DFT results

r2SCAN+rVV10 with HSE06 band edges predicts that Zr on the Ge site in rhombohedral GeTe (remark: not converged with the cell's size; spin-orbit coupling matters here, and is left out; less sure for a partly filled d or f shell; may be too deep; a charge may not be stable; only probably shallow; this method missed its lab check) has a (+/0) CTL above the VBM of 0.64 eV and a (+/0) CTL below the CBM of 0.08 eV.

ωB97M-V/C-PCM//B3LYP-D4 gives aqueous-phase scission of the aluminum–nitrogen bond in Al(OH)₂(H₂O)-NHAl(OH)₂(H₂O) (a molecular model for AlN) by the F⁻ ion (3 further explicit waters, etchant at 1 mol/L, a path on which the metal first binds the new group) (remark: this method missed its lab check; the metal has fewer neighbors than in many solids, so may react far more easily than its film; the metal may hold too few waters; ωB97M-V's barriers on metals are below measured ones; forms with a further bridge, which can be much lower, were left out) a ΔG‡ at 25 °C (maximum rise in G from the reactants or any prior minimum) of 41.5 kJ/mol and a log10(k_Eyring/s⁻¹) per bond at 25 °C with 1 mol/L etchant of 5.5.

ωB97M-V//ωB97X-D3(BJ) gives the gas-phase ion-pair formation e⁻ + SiF3(OMe) → SiF3⁻ + OCH3⁺ (rearranged) + e⁻ (remark: not checked against measurements) a thermodynamic threshold (T = 0 K) of 10.02 eV.

r²SCAN predicts that B trapped at a vacancy in Cu (Fm-3m) (vacancies in equilibrium, under 1 bar each of B2H6 and H2, if no compound forms) (remark: not checked against measurements) has a base-10 logarithm of the solid solubility of boron at 100 °C in atoms per matrix atom of -15.6 and a base-10 logarithm of the solid solubility of boron at 400 °C in atoms per matrix atom of -5.4.

HISS predicts that interstitial H in amorphous Ga-Zn oxide (Ga:Zn = 2:1) (168-atom sample no. 4, Fermi level at the conduction band minimum, against ½H2) (remark: a learned potential made the glass; not checked against measurements) has an E_f at the most stable site (q = +1) of -0.11 eV and a defect formation energy at the lowest-energy site (q = -1, only the hydride counted for q = -1) of -0.28 eV.

RPBE on rescaled rev-vdW-DF2 geometries predicts that substitutional As at a top-layer Si site of the Si-terminated TaSi₂(101̄2) surface (remark: the same calculation in rev-vdW-DF2 missed its lab check on pure metals) has a substitution energy of As for Si (As referenced to gas-phase AsH₃ minus 3/2 H₂, Si to solid Si) of -1.08 eV and a segregation energy relative to the equivalent site 4.2 Å below the surface (negative if this site is favored) of -1.28 eV.

transition-state theory on r2SCAN+rVV10 with RPBE's prefactor predicts that a single adatom of Ru on Co(0001) with one quarter of its top-layer sites taken by Ni (remark: not checked against measurements; the added element's arrangement is assumed; only a scale, as the barrier is under 3 kT) has a Γ_hop per path in the easiest direction at 400 °C of 1.6e+11 s⁻¹.

transition-state theory on r2SCAN+rVV10 gives the reaction MeSO3H → O3SMe* + H* (by O-H scission, opening one of the surface's Si-O bonds; MeSO3H = methanesulfonic acid) on a-SiO₂ with an OH site density of 4.1 sites/nm² (1.45 nm² cell, gas at 10 Pa) (remark: this method missed its lab check on sticking probabilities; a lower path may exist; one patch of a glass that a learned potential made; the slab has a lower form; with estimated vibrations) a log10 A (s⁻¹), reaction from the adsorbed state, 250 °C of 11.0 and a log10 of the first-order rate constant for reaction of the adsorbed species, in s⁻¹, at 250 °C of -0.6.

RPBE//r2SCAN+rVV10 gives the reaction Co* + 2 Cl* + NH3(g) → Co vacancy + CoCl2(NH3)(g) at a top Co atom (originally bonded to 5 Cl) on (101̄4) surface of CoCl₂ (1.49 nm² cell) (remark: not checked against measurements) a total reaction energy per atom removed of -0.03 eV.

PBE0-D3(BJ)//ωB97X-D3(BJ) gives the gas-phase dissociative electron attachment e⁻ + SiMe3(dmp) → SiMe3⁻ + dmp (dmp: 3-dimethylaminopropyl) (remark: not checked against measurements) a thermodynamic threshold (T = 0 K) of 2.92 eV.

r2SCAN+rVV10 predicts that AlN in the flat-layer P6_3/mmc-type hexagonal structure (planarity imposed), 16.7% of cation sites occupied by Y (stress-free, one quasi-random Al40Y8N48 cell) (remark: not checked against measurements) has an energy relative to the wurtzite-type (B4) structure of 237.3 meV per formula unit.

GGA-PBEsol predicts that rutile TiO2 with 1 Mg for Ti and 1 O vacancy in 8 formula units (lowest arrangement found, (110) film at +2% biaxial strain, space group P1, the ideal rutile cell's axes a ≤ b, single domain at 0 K and fixed strain) (remark: the same calculation in r2SCAN+rVV10 missed its lab check; for one orientation of the dopants; the cell is polar, so this may be a frozen ferroelectric's response; r2SCAN+rVV10 missed a lab check of how strain shifts anatase's soft mode; undoped rutile TiO2 comes out much too soft) has an out-of-plane polarization change ΔP_⊥ under a field of 1 MV/cm applied in the softer sense of 4.42 μC cm⁻² and a stored energy density at an out-of-plane field of 1 MV/cm in the softer direction of 2.20 J/cm³.

LAK on r2SCAN geometries predicts that a Ga atom (bonded to 4 O; 2.65 Å from the defect) at an O vacancy (charge 0; the missing O was bonded to 1 In, 1 Ga and 1 Zn; nearest metals Zn at 1.7 Å, Ga at 1.7 Å, In at 2.5 Å, Ga at 2.6 Å and In at 2.9 Å) in amorphous InGaZnO4 (remark: such values missed their lab check; a learned potential made the glass; includes a lasting rearrangement of the glass) has a quadrupole interaction constant C_Q of the ⁷¹Ga nucleus of 19.1 MHz.

r²SCAN gives Zr on B's site in zinc-blende BP (F-43m) a no. of unpaired e⁻ (charge +1) of 0.0, a no. of unpaired e⁻ (charge 0) of 1 and a Zr site-projected magnetic moment inside the PAW augmentation sphere, defect charge 0 of 0.28 Bohr magnetons.

r2SCAN-D4//ωB97X-D3(BJ) gives the polar dissociation of an isolated Ga(OH)₂ molecule to Ga(OH)⁺ and OH⁻ by electron impact (remark: not checked against measurements) a thermodynamic threshold (T = 0 K) of 10.16 eV.

RPBE predicts that the asymmetric 87° grain boundary (1 -1 4)/(-1 1 -1) in L10 TiAl (remark: not checked against measurements; sensitive to the k-points) has a GBE of 1.16 J m⁻².